First-principles data

monoclinic CuInSnSiN4 (P2_1/c, no. 14) was studied in r²SCAN+rVV10, where its formation energy equals -0.39 eV/atom.
Within r²SCAN+rVV10, orthorhombic YPSe3 (Pnma, no. 62) is found to have a formation energy of -1.03 eV/atom.
Within r²SCAN, tetragonal ordered Sn0.25Ge0.5Si0.25 (I-42d, no. 122) is found to have a formation energy of 0.04 eV/atom.
orthorhombic PtSc2O4 (Immm, no. 71) (nonmagnetic calculation) was studied in r²SCAN, where its formation energy equals -2.75 eV/atom.
orthorhombic La2Zn3P4 (Pmn2_1, no. 31) was studied in r²SCAN+rVV10, where its formation energy equals -0.98 eV/atom.
monoclinic Sr2MgAlN3 (Cm, no. 8) was studied in r²SCAN, where its formation energy equals -1.04 eV/atom.
rhombohedral NiTi2Te5 (R-3m, no. 166) was studied in r²SCAN+rVV10, where its formation energy equals -0.69 eV/atom.
monoclinic GaNb3N6 (P2_1/m, no. 11) was studied in r²SCAN, where its formation energy equals -0.92 eV/atom.
KLaTc2O6 (Cmmm) was studied in HSE06, where its formation energy equals -2.19 eV/atom.
Within r²SCAN, tetragonal Ti4V4N7 (I4/mmm, no. 139) is found to have a formation energy of -1.57 eV/atom.
monoclinic VCu3P2 (C2/m, no. 12) was studied in r²SCAN+rVV10, where its formation energy equals -0.31 eV/atom.
monoclinic BaSeO2(SO4) (P2_1, no. 4) was studied in r²SCAN, where its formation energy equals -1.79 eV/atom.
Within r²SCAN, orthorhombic Ca4P2Se (Pbam, no. 55) is found to have a formation energy of -1.51 eV/atom.
monoclinic ordered SnSe0.5S0.5 (P2_1/m, no. 11) was studied in r²SCAN+rVV10, where its formation energy equals -0.49 eV/atom.
Zn2Ru2O5 (Pca21) was studied in r²SCAN, where its formation energy equals -1.24 eV/atom.
Within r²SCAN, cubic TaFeRuSi (F-43m, no. 216) is found to have a formation energy of -0.42 eV/atom.
Within r²SCAN+rVV10, triclinic phosphorus pentasulfide (P4S10) (P-1, no. 2) is found to have a formation energy of -0.21 eV/atom. In experiments on it, the formation enthalpy is -309 kJ/mol (298 K).
Within r²SCAN, WNiP (P-62m) is found to have a formation energy of -0.35 eV/atom.
Within r²SCAN, monoclinic Sr4CoFeN4 (P2_1/m, no. 11) is found to have a formation energy of -0.69 eV/atom.
rhombohedral Fe3MoO6 (R3, no. 146) was studied in r²SCAN+U, where its formation energy equals -1.75 eV/atom.
monoclinic Cu2Hg2SnSe5 (C2, no. 5) was studied in r²SCAN+rVV10, where its formation energy equals -0.30 eV/atom.
orthorhombic Ba2HfReN5 (Pbcn, no. 60) was studied in r²SCAN, where its formation energy equals -1.16 eV/atom.
monoclinic MoTcO5 (C2/c, no. 15) was studied in r²SCAN, where its formation energy equals -1.82 eV/atom.
Li3Bi (P63/mmc) was studied in r²SCAN+rVV10, where its formation energy equals -0.62 eV/atom. Measurements on Li3Bi (Fm-3m) find a formation enthalpy of -234 kJ/mol, or -0.607 eV/atom.
Within r²SCAN, Ba3B2Te6 (R-3c) is found to have a formation energy of -0.98 eV/atom.
Within r²SCAN, tetragonal FeAl2 (P4/mmm, no. 123) is found to have a formation energy of -0.22 eV/atom. Experiment gives FeAl2 (P-1) a formation enthalpy of -81.46 kJ/mol, or -0.2814 eV/atom (298 K).
Within r²SCAN+rVV10, cubic MgRu2Sb (Fm-3m, no. 225) is found to have a formation energy of -0.24 eV/atom.
Ni2Sb2Te5 (C2/m) was studied in r²SCAN+rVV10, where its formation energy equals -0.16 eV/atom.
monoclinic LaTi3O6 (Cm, no. 8) was studied in r²SCAN+U, where its formation energy equals -3.31 eV/atom.
Within r²SCAN, tetragonal NbFe2Rh3 (P4/mmm, no. 123) is found to have a formation energy of -0.36 eV/atom.
Within r²SCAN, monoclinic YBiO4 (P2_1/c, no. 14) is found to have a formation energy of -2.16 eV/atom.
Within r²SCAN, LaInGa2O6 (Ibca) is found to have a formation energy of -2.44 eV/atom.